First-principles data

Task: estimate the HSE06 result for the fluorine–calcium complex (FO–CaAl) in corundum (alumina) (charge +2, spin 1, about C1 symmetry, nucleus: F with 2 Al at 1.84 to 2.01 Å and 1 Ca at 2.10 Å, part of the defect, 5.7 Å from the atom with the most spin).
Answer: site spin magnetisation (Voronoi-cell integration) 0.000 electrons

Task: estimate the HSE06 ΔSCF on r2SCAN geometries result for an arsenic substitutional on selenium (AsSe) in zinc selenide (ZnSe) (charge -1, atom: Se with 4 Zn at 2.43 to 2.49 Å, 4.0 Å from the defect) (remark: such values missed their lab check, which had only other elements).
Answer: Se 3d core-electron binding energy shift (ΔCEBE) relative to the pristine lattice -0.41 eV

Task: estimate the r2SCAN on r2SCAN+rVV10 geometries result for the reaction Ge-Ge + NH3 → Ge-NH2 + H-Ge of one molecule with one Ge-Ge bond in GeSe glass (selected typical bond: 2.64 Å, target Ge coordination: 2 Se and 1 Ge, leaving Ge coordination: 2 Se and 2 Ge, angles to the bond at the leaving atom: 109°, 111°, 131°) (remark: not checked against measurements; a learned potential made the glass; includes a lasting rearrangement of the glass).
Answer: ΔE(free molecule + empty glass → pre-reaction complex) 0.61 eV

Q: What does PBEsol on HSE06 geometries give for the hydrogen–silicon complex (H_i–Si_Ge) in germanium (Ge) (at the measured lattice, charge 0, spin 1/2, about C3v symmetry, nucleus: H with 1 Si at 1.59 Å and 1 Ge at 1.74 Å, part of the defect, 1.74 Å from the atom with the most spin) (remark: this charge is never the stable one; probably depends on the cell's size)?
A: The A_iso(¹H) is -8.49 MHz, the ¹H dipolar hyperfine coupling T (A∥ = a_iso + 2T) is 4.62 MHz and the site spin magnetisation (Voronoi-cell integration) is 0.034 electrons.

Task: estimate the r2SCAN result for V solute at the Σ19 (116)/[1-10] symmetrical tilt grain boundary of bcc Mo (lowest-energy site, one solute atom per 0.61 nm²).
Answer: closest V-Mo separation at the solute atom 2.46 angstrom, q_Bader of the V solute 0.49 e, Hirshfeld magnetic moment on the V solute atom 0.00 Bohr magnetons and Voronoi cell volume of the V solute 13.9 Å^3

Task: estimate the rev-vdW-DF2 result for the band of the antisymmetric Si-O stretch of O bonded to two Si (one mode per cell) at the reacting site before the step O-SiMe3* + GaMe3 → O-GaMe2* + SiMe4 (earlier: SiMe3(NMe2) binds at O-H and loses NMe2 as HNMe2) on α-cristobalite SiO2(101) surface with 4.9 single silanol groups per nm² (cell covering 1.6 square nanometres) (remark: such values missed their lab check in r2SCAN+rVV10).
Answer: harm. freq. 1042 cm^-1

Q: What does r2SCAN give for the hydrogen–nitrogen complex (H_i–N_O) in bixbyite indium oxide (Ia-3) (total spin moment of 1 μB in the +1 charge state and 0 μB in the 0 charge state, with a metastable structure in the +1 charge state) (remark: one charge is never the lowest (negative U); the host also self-traps holes; such energies were too low in their lab check)?
A: The vertical absorption energy for exciting a valence band electron to the defect at charge +1 is 0.99 eV.

Q: What does ωB97M-V//ωB97X-D3(BJ) give for the gas-phase dissociative ionization e⁻ + Te(NH2)(OtBu) → Te(NH2)⁺ + OtBu + 2 e⁻ (remark: not checked against measurements; a ground state's spin is unsure)?
A: The thermodynamic threshold energy at 0 K is 10.50 eV.

Q: What does HSE06 on r2SCAN geometries give for an O atom (bonded to 2 In and 2 Zn; 3.00 Å from the defect) at an O vacancy holding one H (charge +1; as H on metal; the missing O was bonded to 1 In, 1 Ga and 2 Zn; nearest metals Ga at 1.8 Å, Zn at 2.0 Å, In at 2.5 Å, Zn at 2.6 Å and Ga at 3.2 Å) in amorphous InGaZnO_x (In/Ga/Zn molar ratio 1/1/4) (remark: such values missed their lab check; a learned potential made the glass)?
A: The oxygen-17 quadrupolar coupling C_Q is -2.43 MHz.

Task: estimate the HSE06 result for Mg/Nb co-substituted Pca2₁ HfO2 (Mg on 6.25% of cation sites, Nb on 12.5% of cation sites) (no applied stress, random alloy modelled by one Hf26Nb4Mg2O64 SQS, single-domain, axis convention: 1 the longest axis, 3 parallel to P on the fluorite-referenced branch) (remark: not checked against measurements).
Answer: piezoelectric charge coefficient (d33) -1.7 pm/V, piezoelectric charge coefficient (d31) -8.4 pm/V, piezoelectric charge coefficient (d32) -1.4 pm/V, piezoelectric charge coefficient (d15) -5.7 pm/V, piezoelectric charge coefficient (d24) 6.2 pm/V and thin-film piezoelectric coefficient d33,f along c, substrate-clamped -3.79 pm/V

Task: estimate the r2SCAN-D4/SMD//B3LYP-D4 result for the aqueous cleavage of the Si-O bond of Si(OH)2-O in the ring Si(OH)2O(SiH2O)3 (a cluster model of SiO2) by HF with H3PO4 (3 more waters included explicitly, 1 mol dm⁻³ etchant with its components already associated, proceeds associatively) (remark: this method missed its lab check).
Answer: ΔG‡ at 25 °C (maximum rise in G from the reactants or any prior minimum) 50.8 kJ mol⁻¹ and log10 of the Eyring rate constant per bond (s⁻¹) at 25 °C and 1 M preassociated etchant 3.9

Task: estimate the r2SCAN-D4//ωB97X-D3(BJ) result for the gas-phase protolysis ScBr2Cl + HCl → ScBrCl2 + HBr (remark: the same calculation in ωB97M-V missed its lab check on transition metals' reaction enthalpies).
Answer: ΔH_rxn at 298 K 0.4 kJ mol⁻¹

Task: estimate the PBEsol on r2SCAN geometries result for an extra Sb atom in amorphous W64B20N16 (relaxed from the largest voids, mean over sites) (remark: the same calculation in r2SCAN missed its lab check; a learned potential made the glass; the glass settled further at some sites; other atoms move most in some hops; single hops understate the barrier to diffusion).
Answer: smallest single-jump activation barrier 2.45 eV and solution energy at the saddle point of the lowest-barrier hop, relative to bulk Sb 4.49 eV

Task: estimate the r2SCAN with half a core hole result for an O atom (neighbours Ga at 1.82 Å (which has 4 O), In at 2.25 Å (6 O), In at 2.31 Å (6 O), In at 2.39 Å (6 O); 2.19 Å from the defect) at an O vacancy (charge +2; the missing O was bonded to 2 In and 1 Ga; nearest metals In at 2.0 Å, In at 2.3 Å, Ga at 2.5 Å, In at 3.1 Å and In at 3.4 Å) in amorphous InGaZnO_x (In/Ga/Zn molar ratio 2/1/1) (1 eV broadening applied, energy calibrant: measured ZnO peak) (remark: not checked against measurements; a learned potential made the glass; includes a lasting rearrangement of the glass).
Answer: O K-edge σ_abs at peak 1 of 2 1.12 Mb and oxygen K-edge photoabsorption cross section at peak 2 of 2 1.14 Mb

Task: estimate the HSE06 ΔSCF on r2SCAN geometries result for the zinc–germanium complex (ZnGa–GeGa) in gallium nitride (GaN) (charge 0, atom: Ge with 4 N at 1.85 to 1.89 Å, part of the defect) (remark: such values missed their lab check).
Answer: Ge 2p core-level binding energy shift relative to substitutional Ge on the Ga site in charge state +1 -0.51 eV

Q: What does r2SCAN give for an In atom (bonded to 5 O at 2.04 to 2.18 Å) in amorphous In-Zn oxide (In:Zn = 5:1) (defect-free, quenched sample 6) (remark: such values missed their lab check, which had only other elements; a learned potential made the glass)?
A: The ¹¹⁵In NMR quadrupolar coupling parameter C_Q is -226 MHz and the EFG asymmetry parameter η is 0.60.